| compound | space group | case | theory | remark | result |
|---|---|---|---|---|---|
| BaHI₃O₉ | P2₁/c, no. 14 | O vacancy, 4e site (0.23, 0.63, 0.49) | r²SCAN with HSE06 band edges | further charges may be stable | emission width at 300 K (electron capture at charge +1) 0.58 eV |
| ThSrRb₂S₄ | P2/m, no. 10 | Ba-on-Rb substitution, 1e site (0.5, 0.5, 0) | r²SCAN+rVV10 with HSE06 band edges | further charges may be stable | emission width at 300 K (hole capture at charge 0) 0.35 eV |